Simulation summary

| Crystal | Case | Method | Remark | Surface binding energy of the adsorbate, E_b (negative if bound) [eV] |
|---|---|---|---|---|
| IrF6 adsorbed on Al/Ir-terminated IrAl(110) precovered with 9.8 F per nm² | 1.02 nm² cell | r²SCAN+rVV10//rev-vdW-DF2 | the same calculation in rev-vdW-DF2 missed its lab check on clean surfaces; the surface itself rearranges; an adsorbed state may be short-lived; it may split as it lands; the layer has a lower arrangement that the search missed; the search may have missed a lower arrangement of the layer; may include a further rebuilding of the surface | -5.48 |